| Crystal | System | Method | Remark | Equilibrium charge state (EF at the VBM of bixbyite-phase In₂O₃) [e] | Energetically favoured charge state with the Fermi level at the CB edge of bixbyite-phase In₂O₃ [e] |
|---|---|---|---|---|---|
| O vacancy with added NH near the interface of amorphous Al2O3 on bixbyite In2O3(001) | 0.0 Å from interface 1, on the bixbyite In₂O₃ side | HISS | one site in one model; shallow levels aren't counted | 2 | 0.00 |